1. amorphous InGaZnO4 of low density (5.53 g/cm³), O atom (bonded to 2 In and 2 Zn; 3.30 Å from the defect) at an O vacancy (charge +2; the missing O was bonded to 3 In; nearest metals In at 2.3 Å, In at 2.4 Å, In at 3.0 Å, Ga at 3.5 Å and In at 3.6 Å): r2SCAN meta-GGA (remark: such values missed their lab check; a learned potential made the glass; includes a lasting rearrangement of the glass) oxygen-17 quadrupolar coupling C_Q 1.07 MHz, electric field gradient asymmetry parameter 0.39
2. a-InZnO (In:Zn = 1:1), O atom (bonded to 2 In and 1 Zn at 1.93 to 2.13 Å), defect-free, quenched sample 1: HSE06 on r2SCAN geometries (remark: such values missed their lab check; a learned potential made the glass) oxygen-17 quadrupolar coupling C_Q 4.27 MHz